| Crystal | Symmetry | Case | Theory | Remark | Energy of formation [eV] |
|---|---|---|---|---|---|
| trigonal Ga1 Sn2 Ti6 | P31m | neutral interstitial Sn, 27-atom supercell, referenced to the pure elements | SCAN+rVV10 | doubtful: it includes the strain energy of another functional's geometry | 3.78 |
| Cu3Au-type MnPd₃ | - | neutral Mn vacancy, 32-atom supercell, Mn-rich conditions | PET-OMat-S (machine-learned potential) | - | 2.16 |
| monoclinic Cu3 Ni2 Y2 | C2/m | neutral antisite Cu on the Ni sublattice, 28-atom supercell, referenced to the pure elements | GGA-PBEsol | - | 0.16 |
| tetragonal Ca1 Ir1 La1 Sr2 | P4/mmm | neutral Ir vacancy, 30-atom supercell, referenced to the pure elements | PET-MAD-S 1.6 (machine-learned potential) | - | 1.21 |